Computed values

| formula | space group | method | result |
|---|---|---|---|
| TlRbGeOSeS | C2/m | r²SCAN+rVV10 | size of the O NMR quadrupolar coupling C_Q 5.61 MHz; maximum oxygen nuclear quadrupole resonance (NQR) frequency 1.50 MHz; V_zz(Se) 34.7 ×10²¹ V/m²; (V_xx − V_yy)/V_zz at the Se site 0.11; V_zz(S) 14.1 ×10²¹ V/m²; (V_xx − V_yy)/V_zz at the S site 0.30 |
| Ni₈La₂As | Amm2 | r²SCAN | size of the As NMR quadrupolar coupling C_Q 30.9 MHz; maximum arsenic nuclear quadrupole resonance (NQR) frequency 15.5 MHz |
| Rh₃HfSc₂Si₃ | Amm2 | r²SCAN | size of the Hf NMR quadrupolar coupling C_Q 222 MHz; maximum hafnium nuclear quadrupole resonance (NQR) frequency 47.5 MHz |
| SrScB₂O₆ | R3̄ | r²SCAN | size of the Sc NMR quadrupolar coupling C_Q 4.60 MHz; maximum scandium nuclear quadrupole resonance (NQR) frequency 0.986 MHz; V_zz(B) 2.72 ×10²¹ V/m²; (V_xx − V_yy)/V_zz at the B site 0.00; size of the B NMR quadrupolar coupling C_Q 2.67 MHz; maximum boron nuclear quadrupole resonance (NQR) frequency 1.33 MHz |
| TlKCs₂As₂ | Ibam | r²SCAN+rVV10 | size of the K NMR quadrupolar coupling C_Q 3.46 MHz; maximum potassium nuclear quadrupole resonance (NQR) frequency 1.99 MHz; V_zz(Tl) -1.47 ×10²¹ V/m²; (V_xx − V_yy)/V_zz at the Tl site 0.20; V_zz(As) -21.5 ×10²¹ V/m²; (V_xx − V_yy)/V_zz at the As site 0.10 |
| La₄CaN₄ | I4/m | r²SCAN | size of the La NMR quadrupolar coupling C_Q 72.5 MHz; maximum lanthanum nuclear quadrupole resonance (NQR) frequency 15.5 MHz; V_zz(N) -1.67 ×10²¹ V/m²; (V_xx − V_yy)/V_zz at the N site 0.88; size of the N NMR quadrupolar coupling C_Q 0.824 MHz; maximum nitrogen nuclear quadrupole resonance (NQR) frequency 0.800 MHz |
| CrGaMgO₄ | P4₁22 | r²SCAN+U | size of the Ga NMR quadrupolar coupling C_Q 8.42 MHz; maximum gallium nuclear quadrupole resonance (NQR) frequency 4.21 MHz; V_zz(Cr) -0.95 ×10²¹ V/m²; (V_xx − V_yy)/V_zz at the Cr site 0.32; size of the Cr NMR quadrupolar coupling C_Q 3.46 MHz; maximum chromium nuclear quadrupole resonance (NQR) frequency 1.76 MHz |
| Sc3RuZn2 | P4/mmm | r²SCAN | size of the Zn NMR quadrupolar coupling C_Q 1.46 MHz; maximum zinc nuclear quadrupole resonance (NQR) frequency 0.439 MHz |
| V₂KSbO₈ | C2/m | r²SCAN | size of the V NMR quadrupolar coupling C_Q 3.24 MHz; maximum vanadium nuclear quadrupole resonance (NQR) frequency 0.649 MHz; V_zz(Sb) -1.82 ×10²¹ V/m²; (V_xx − V_yy)/V_zz at the Sb site 0.70; size of the Sb NMR quadrupolar coupling C_Q 23.9 MHz; maximum antimony nuclear quadrupole resonance (NQR) frequency 6.64 MHz |
| Al₆Ca₄PoO₁₂ | I4̄3m | r²SCAN | size of the Al NMR quadrupolar coupling C_Q 4.03 MHz; maximum aluminum nuclear quadrupole resonance (NQR) frequency 1.21 MHz; V_zz(Po) 0.00 ×10²¹ V/m²; V_zz(O) 2.33 ×10²¹ V/m²; (V_xx − V_yy)/V_zz at the O site 0.52; size of the O NMR quadrupolar coupling C_Q 1.44 MHz |
| KTl2BrF2 | P21/m | r²SCAN+rVV10 | size of the Br NMR quadrupolar coupling C_Q 49.6 MHz; maximum bromine nuclear quadrupole resonance (NQR) frequency 25.2 MHz; V_zz(F) 4.37 ×10²¹ V/m²; (V_xx − V_yy)/V_zz at the F site 0.49 |
| Rb₃BAsP | Cc | r²SCAN+rVV10 | size of the As NMR quadrupolar coupling C_Q 12.8 MHz; maximum arsenic nuclear quadrupole resonance (NQR) frequency 6.77 MHz; V_zz(P) -2.65 ×10²¹ V/m²; (V_xx − V_yy)/V_zz at the P site 0.13 |
| GaAgBaGe₂ | I4̄m2 | r²SCAN | size of the Ge NMR quadrupolar coupling C_Q 43.8 MHz; maximum germanium nuclear quadrupole resonance (NQR) frequency 7.29 MHz |
| Rb2ReI2Br4 | I4/m | r²SCAN+rVV10 | size of the Re NMR quadrupolar coupling C_Q 260 MHz; maximum rhenium nuclear quadrupole resonance (NQR) frequency 78.0 MHz; V_zz(I) 48.7 ×10²¹ V/m²; (V_xx − V_yy)/V_zz at the I site 0.00; size of the I NMR quadrupolar coupling C_Q 810 MHz; maximum iodine nuclear quadrupole resonance (NQR) frequency 243 MHz |
| ordered Rb₀.₅K₀.₅Cl | R3̄m | r²SCAN+rVV10 | size of the K NMR quadrupolar coupling C_Q 0.591 MHz; maximum potassium nuclear quadrupole resonance (NQR) frequency 0.296 MHz; V_zz(Cl) -0.019 ×10²¹ V/m²; (V_xx − V_yy)/V_zz at the Cl site 0.00; size of the Cl NMR quadrupolar coupling C_Q 0.038 MHz; maximum chlorine nuclear quadrupole resonance (NQR) frequency 0.019 MHz |
| C8H24As6BiN2RbS12 | R-3 | r²SCAN+rVV10 | size of the Bi NMR quadrupolar coupling C_Q 30.3 MHz; maximum bismuth nuclear quadrupole resonance (NQR) frequency 5.05 MHz; V_zz(As) -19.7 ×10²¹ V/m²; (V_xx − V_yy)/V_zz at the As site 0.25; size of the As NMR quadrupolar coupling C_Q 148 MHz; maximum arsenic nuclear quadrupole resonance (NQR) frequency 74.9 MHz |
| ZnAu₄Mg₂ | C2/m | r²SCAN | size of the Zn NMR quadrupolar coupling C_Q 5.39 MHz; maximum zinc nuclear quadrupole resonance (NQR) frequency 1.44 MHz |
| In₂AuBa₄ | I4/mmm | r²SCAN | size of the In NMR quadrupolar coupling C_Q 292 MHz; maximum indium nuclear quadrupole resonance (NQR) frequency 48.7 MHz |
| MnMoVTi | P4mm | r²SCAN | size of the V NMR quadrupolar coupling C_Q 0.144 MHz; maximum vanadium nuclear quadrupole resonance (NQR) frequency 0.031 MHz; V_zz(Mo) 4.23 ×10²¹ V/m²; (V_xx − V_yy)/V_zz at the Mo site 0.00; size of the Mo NMR quadrupolar coupling C_Q 2.25 MHz; maximum molybdenum nuclear quadrupole resonance (NQR) frequency 0.675 MHz |
| MoTiSr₂O₆ | C2/m | r²SCAN+U | size of the Ti NMR quadrupolar coupling C_Q 12.6 MHz; maximum titanium nuclear quadrupole resonance (NQR) frequency 2.68 MHz; V_zz(Mo) -10.8 ×10²¹ V/m²; (V_xx − V_yy)/V_zz at the Mo site 0.02; size of the Mo NMR quadrupolar coupling C_Q 5.72 MHz; maximum molybdenum nuclear quadrupole resonance (NQR) frequency 1.72 MHz |
| TbNaGeO₄ | Pnma | r²SCAN | size of the Ge NMR quadrupolar coupling C_Q 29.1 MHz; maximum germanium nuclear quadrupole resonance (NQR) frequency 4.44 MHz |
| CuBiCaSe₃ | P2₁/m | r²SCAN+rVV10 | size of the Bi NMR quadrupolar coupling C_Q 135 MHz; maximum bismuth nuclear quadrupole resonance (NQR) frequency 22.2 MHz; V_zz(Cu) 2.15 ×10²¹ V/m²; (V_xx − V_yy)/V_zz at the Cu site 0.21; size of the Cu NMR quadrupolar coupling C_Q 11.5 MHz; maximum copper nuclear quadrupole resonance (NQR) frequency 5.77 MHz |
| TaRbTeO₆ | P3̄1c | r²SCAN | size of the O NMR quadrupolar coupling C_Q 5.78 MHz; maximum oxygen nuclear quadrupole resonance (NQR) frequency 1.73 MHz |
| BiSc₄As₂ | Cmcm | r²SCAN | size of the As NMR quadrupolar coupling C_Q 15.7 MHz; maximum arsenic nuclear quadrupole resonance (NQR) frequency 7.91 MHz |
| InNiMg₂Ba | P4/mmm | r²SCAN | size of the In NMR quadrupolar coupling C_Q 430 MHz; maximum indium nuclear quadrupole resonance (NQR) frequency 71.7 MHz |
| AlS | Pnnm | r²SCAN | size of the S NMR quadrupolar coupling C_Q 14.0 MHz; maximum sulfur nuclear quadrupole resonance (NQR) frequency 7.03 MHz |
| LiSbBr4 | P2/m | r²SCAN+rVV10 | size of the Sb NMR quadrupolar coupling C_Q 140 MHz; maximum antimony nuclear quadrupole resonance (NQR) frequency 41.7 MHz |
| PdNi₂Ti₂ | P4/mbm | r²SCAN | size of the Ni NMR quadrupolar coupling C_Q 27.6 MHz; maximum nickel nuclear quadrupole resonance (NQR) frequency 13.8 MHz; V_zz(Pd) 6.20 ×10²¹ V/m²; (V_xx − V_yy)/V_zz at the Pd site 0.00; size of the Pd NMR quadrupolar coupling C_Q 98.9 MHz; maximum palladium nuclear quadrupole resonance (NQR) frequency 29.7 MHz |
| HfGa₂Sr₃O₈ | P3̄m1 | r²SCAN | size of the Hf NMR quadrupolar coupling C_Q 720 MHz; maximum hafnium nuclear quadrupole resonance (NQR) frequency 154 MHz |
| UBaLiN₃ | P2₁/m | r²SCAN | size of the Ba NMR quadrupolar coupling C_Q 92.9 MHz; maximum barium nuclear quadrupole resonance (NQR) frequency 46.8 MHz; V_zz(U) -54.5 ×10²¹ V/m²; (V_xx − V_yy)/V_zz at the U site 0.87 |
| Zr2TaRu5B2 | P4/mbm | r²SCAN | size of the Ta NMR quadrupolar coupling C_Q 213 MHz; maximum tantalum nuclear quadrupole resonance (NQR) frequency 45.7 MHz; V_zz(B) 0.02 ×10²¹ V/m² |
| BiLaRb₂Te₄ | P2/m | r²SCAN+rVV10 | size of the Bi NMR quadrupolar coupling C_Q 64.5 MHz; maximum bismuth nuclear quadrupole resonance (NQR) frequency 10.3 MHz |